Computed values

Compound & Symmetry & Case & Theory & Remark & Result \\
\hline
NaMgAu2In2 & P-3m1 & - & AM05 & - & density of states within about 0.2 eV of the Fermi energy 0.284 states/eV per atom \\
ZnPd₅As & P4/mmm & - & HSE06 & - & density of states within about 0.2 eV of the Fermi energy 0.242 states/eV per atom; G_Hill 57.52 GPa; polycrystalline Young's modulus (Hill) 154.0 GPa; C11 217.8 GPa; C12 131.6 GPa; C13 130.6 GPa \\
Ti₃AlC & Pm-3m & [110] axis strained uniaxially by +1.5% & HSEsol & - & density of states within about 0.2 eV of the Fermi energy 0.425 states/eV per atom; strain energy Es 2.672 meV atom⁻¹; uniaxial stress (+ tensile, − compressive) 4.022 GPa \\
WRuCoNi & Pmmm & +3% biaxial strain in the (001) plane & PBEsol & - & density of states within about 0.2 eV of the Fermi energy 0.834 states/eV per atom; mean Fermi velocity ⟨vF⟩ 2.579 10⁵ m/s; spin polarization near the Fermi level -28.02 %; maximum site-projected spin moment 0.503 μB; strain energy Es 31.36 meV atom⁻¹; mean biaxial stress (tension positive) 12.48 GPa \\
GaGeSb & P-3m1 & - & LDA & - & density of states within about 0.2 eV of the Fermi energy 0.076 states/eV per atom \\
FeCu₂Ga₄ & I4/mmm & with the lattice vectors of FeCu₂Al₄ & r²SCAN+rVV10 & doubtful: the cells may be in different spin or electronic states, so their differences needn't come from the stated change & density of states within about 0.2 eV of the Fermi energy 0.277 states/eV per atom \\
LaAg₂Zn & R-3m & with the lattice vectors of SrAg₂Zn & r2SCAN & - & density of states within about 0.2 eV of the Fermi energy 0.876 states/eV per atom; mean Fermi velocity ⟨vF⟩ 4.178 10⁵ m/s; direction-averaged Drude plasma frequency 4.880 eV; basal-plane Drude plasma energy ħω_p 5.496 eV; Drude ħω_p (c-axis component) 3.319 eV; product of resistivity and electron mean free path, averaged over directions 11.62 10⁻¹⁶ Ω m² \\
Ti₃S₅Se & P3m1 & - & PBEsol & - & density of states within about 0.2 eV of the Fermi energy 0.566 states/eV per atom \\